Computed values

AlOBr (space group Iba2) / r²SCAN+rVV10 / theoretical VBM–CBM gap 3.69 eV
Ga2S3 (space group Cm, no. 8) / r²SCAN / E_f -0.76 eV atom⁻¹ [observed: Ga2S3 (Cc): formation enthalpy = -516.3 kJ/mol (298 K)]